Calculated properties

Crystal & Symmetry & Case & Method & Surface energy per unit area [J/m2] \\
\hline
Ba$_{2}$LaTaO$_{6}$ & C2/m & (1 0 0) facet & r2SCAN & 0.98 \\
TaMo$_{4}$ & I4/m & (1 0 0) facet & r2SCAN & 3.38 \\
Bi$_{2}$SeS$_{2}$ & R-3m & (0001) facet & r2SCAN+rVV10 & 0.14 \\
magnesium manganese orthosilicate (MgMnSiO$_{4}$) & Imma & (0 0 1) facet & r2SCAN & 0.55 \\